First-principles data

formula & system & functional & remark & S$_n$ at 189 eV [eV Å²] & S$_n$ at 567 eV [eV Å²] & S$_n$ at 1890 eV [eV Å²] & S$_n$ at 5669 eV [eV Å²] \\
\hline
isolated neutral Hf–Hg atom pair & stationary Hg atom bombarded by Hf at the stated lab energy, classical treatment, repulsive wall only, lowest state found & scalar-relativistic r²SCAN & not checked against measurements & 530 & 1050 & 2080 & 3680 \\